Simulation summary

MgCd2ZnTe4 in I-4 | r2SCAN+rVV10 | ρ: 5.26 g/cm3 | decomposition energy ΔEd (compound minus competing phases): 8 meV atom⁻¹ | energy of cohesion: 2.66 eV atom⁻¹
Hg2GeTe4 in I-4 | HSE06 with spin-orbit coupling | E_inv (HSE06, negative for inverted bands): 0.65 eV | HSE06+SOC band gap: 0.51 eV | HSE06 topologically non-trivial gap: 0.00 eV
Y5Hg4Tl in P4/mmm | r2SCAN | magnetic moment per atom: 0.00 μ_B/atom
Mg2Ir2Ge in C2/c | r2SCAN | shear modulus of elasticity: 44 GPa | Young's modulus (Y): 117 GPa
K2Si4O9 (potassium tetrasilicate) in P-1 | DD-r2SCANH | calculated band gap: 9.12 eV
Ba2ZrS4 in I4/mmm | r2SCAN+rVV10 | V/N: 27.7 A^3/atom
ZrMoN in P4/nmm, wavelength: 555, thickness: 200 | PBEsol, from the optical spectrum | ħω_p (Drude): 5.17 eV
Bi3AsTe3S3 in P1 | rev-vdW-DF2 | E_form: -0.23 eV atom⁻¹